[r2SCAN-D4//ωB97X-D3(BJ)] gas-phase dissociative ionization e⁻ + SnF4(OMe2) → SnF3(OMe2) + F⁺ + 2 e⁻ (remark: not checked against measurements): minimum energy thermochemically required for the reaction at 0 K = 22.24 eV
[rev-vdW-DF2] SiH2I(ads) → SiHI(ads) + H(ads) on Si-terminated C54-phase TiSi2(111) (remark: not checked against measurements): reaction energy for separately adsorbed reactants and products = -0.16 eV
[ωB97X-D3(BJ)] gaseous SnClBr⁻, doublet, anion of: bromochlorotin: ω_1 (harmonic, 3 modes in ascending order) = 83 cm-1, ω_2 (harmonic, 3 modes in ascending order) = 199 cm-1, ω_3 (harmonic, 3 modes in ascending order) = 282 cm-1
[harmonic transition-state theory on rev-vdW-DF2] CH3CH(CH3)CH(CH3)CH3* → CH3CH(CH3)C(CH3)CH3* + H* on Ru(0001) (remark: this method missed its lab check on barriers): base-10 logarithm of the forward reaction rate constant in s⁻¹ at 200 °C = 4.7, base-10 logarithm of the forward reaction rate constant in s⁻¹ at 300 °C = 6.0, base-10 logarithm of the forward reaction rate constant in s⁻¹ at 400 °C = 7.0, log₁₀(k_−1/s⁻¹), reverse step, per site with θ = 1 for each reacting adsorbate, T = 300 °C = 6.9, log10 of the reaction probability per gas-surface collision at 300 °C = -3.9
[HSE06] beta-Ga2O3 (space group C2/m), interstitial N, in its lowest form at each charge (remark: not checked against measurements): relaxation volume ΔV_rel of the +1 charge state, Fermi energy at the valence band edge = 11.5 Å3, relaxation volume at charge +1, Fermi level at the bottom of the conduction band = 18.9 Å3
[ωB97X-D3(BJ)] gaseous Nb(O)H2⁻, triplet, anion of: dihydridooxoniobium: ω_1 (harmonic, 6 modes in ascending order) = 308 cm-1, ω_2 (harmonic, 6 modes in ascending order) = 448 cm-1, ω_3 (harmonic, 6 modes in ascending order) = 582 cm-1, ω_4 (harmonic, 6 modes in ascending order) = 971 cm-1, ω_5 (harmonic, 6 modes in ascending order) = 1427 cm-1, ω_6 (harmonic, 6 modes in ascending order) = 1467 cm-1
[ωB97M-V//ωB97X-D3(BJ)] the gas-phase ligand exchange Nb(CH3O)5 + Al(CH3)3 → Nb(CH3O)4(CH3) + Al(CH3O)(CH3)2 (remark: not checked against measurements): ΔH_rxn at 298 K = -7.7 kJ mol⁻¹, Gibbs free energy of the products relative to the reactants at 100 °C and 1 bar = -14.2 kJ mol⁻¹, Gibbs free energy of the products relative to the reactants at 200 °C and 1 bar = -15.9 kJ mol⁻¹, Gibbs free energy of the products relative to the reactants at 300 °C and 1 bar = -17.7 kJ mol⁻¹, Gibbs free energy of the products relative to the reactants at 400 °C and 1 bar = -19.4 kJ mol⁻¹
[RPBE] a 6-atom Fe cluster on W(110), unreacted with the surface (remark: the same calculation in r2SCAN+rVV10 missed its lab check): energy of the heaped or upright form less the flat-lying form = 1.13 eV
[PBEsol (partly with r2SCAN force constants) + T-matrix and Boltzmann transport] AlSb (space group F-43m), As on Al's site, neutral, 1e20 defects/cm³ (remark: the same calculation in r2SCAN missed its lab check; from a small supercell, whose images affect the defect strongly): ⟨τ_ph-def⁻¹⟩ at 0.5 THz (mass difference only) = 0.014 ns⁻¹, ⟨τ_ph-def⁻¹⟩ at 1 THz (mass difference only) = 0.37 ns⁻¹, ⟨τ_ph-def⁻¹⟩ at 1.5 THz (mass difference only) = 7.4 ns⁻¹, ⟨τ_ph-def⁻¹⟩ at 2 THz (mass difference only) = 9.9 ns⁻¹, ⟨τ_ph-def⁻¹⟩ at 3 THz (mass difference only) = 2.5 ns⁻¹
[HSE06] gallium nitride (GaN), F-on-N substitution paired with a vacant Ga site, charge +2, spin 3/2, about Cs symmetry, nucleus: Ga with 4 N at 1.93 to 1.94 Å, 1.93 Å from the atom with the most spin, mean of 2 alike, the higher in isotropic coupling's size of 2 such (remark: a state with opposed spins is lower; the ground state is unsure; the isotropic part lacks core polarization): isotropic hyperfine parameter a(⁶⁹Ga) = -36.2 MHz, ⁶⁹Ga anisotropic hyperfine parameter b (A∥ = a + 2b) = -0.40 MHz
[transition-state theory on optB88-vdW//r2SCAN+rVV10] bare Cu(111), reaction [C2H3O2]* + Ru(dmbd)(CO)3 → [C2H3O2]Ru(dmbd)(CO)2* + CO (Ru(dmbd)(CO)3 = tricarbonyl(2,3-dimethylbutadiene)ruthenium) at a full inhibitor layer of acetic acid (bound by AcOH → C2H3O2* + ½ H2; 6.7 per nm²), 1.48 nm² cell, gas at 10 Pa (remark: not checked against measurements; an unconfirmed saddle; with estimated vibrations): base-10 logarithm of the per-site net rate in s⁻¹ at 150 °C, assuming no competing reactions = -19.9, base-10 logarithm of the per-site net rate in s⁻¹ at 250 °C, assuming no competing reactions = -16.8, base-10 logarithm of the per-site net rate in s⁻¹ at 350 °C, assuming no competing reactions = -14.6
[optB88-vdW//rev-vdW-DF2] bond scission of adsorbed SiH3OH that gives SiH3* and OH* on the Si-terminated (110) surface of Mo5Si3 (remark: the same calculation in rev-vdW-DF2 missed its lab check): barrier height from the adsorbed reactant to the transition state = 1.23 eV, E_TS − E(gas-phase reactant) = -0.01 eV
[rev-vdW-DF2] COOH on the (110) surface of molybdenum precovered with 10.7 fluorine atoms per nm², 1.12 nm² cell (remark: the layer rearranges into a higher form than its reference, and a lower one may exist; the layer has a lower arrangement that the search missed): adsorbate net charge from Bader charge analysis = -0.84 e, adsorbate-induced work function change = 0.18 eV, wavenumber of the stiffest harmonic adsorbate mode = 3524 cm-1
[ωB97M-V//PBE0-D3(BJ)] gas-phase reaction IrHBr2 → IrBr + HBr (remark: not checked against measurements; spin-orbit coupling is treated only roughly): enthalpy of reaction at 298 K = 232.6 kJ mol⁻¹, ΔG (298 K, 1 bar) = 195 kJ mol⁻¹, ΔG (500 K, 1 bar) = 168 kJ mol⁻¹, ΔG (700 K, 1 bar) = 142 kJ mol⁻¹
[ωB97M-V//ωB97X-D3(BJ)] the gas-phase dissociative electron attachment e⁻ + Ta(NtBu)Br → Ta(NtBu) + Br⁻ (remark: not checked against measurements; a ground state's spin is unsure; spin-contaminated): minimum energy thermochemically required for the reaction at 0 K = 0.56 eV
[HSE06 ΔSCF on r2SCAN+rVV10 geometries] bare monoclinic ZrO2(-111), C atom (in C3H9Si; bonded to 3 H and Si; one of 3 alike) of reacted SiMe3Cl (split into C3H9Si (on O) and Cl (on Zr)), coverage 0.75 per nm² (remark: its lab check passed, but had no case like this; other products may be lower): carbon 1s ionisation energy referred to the adsorbate-free surface's vacuum level after calibration against a single measured line = 289.43 eV